{"compound": "In3Ga2P5(100) surface", "space_group": "I-4m2, No. 119", "system": "4.0 Å slab", "method": "PBEsol", "EA [eV]": 4.0}
{"compound": "germanium(II) telluride (GeTe)", "space_group": "R-3m, No. 166", "system": "2D form, 2L", "experimental value": "GeTe (R3m): electron affinity 4.2 eV (2e+20 carriers per cm³, from Al-Al2O3-GeTe junction, tunnelling)", "method": "r²SCAN+rVV10", "EA [eV]": 4.0}